Q: What does DFT (r2SCAN) give for the Fe2 Sb1 Sn3 (0 1 0) surface in Fmm2?
A: The E_vac − EF is 4.45 eV.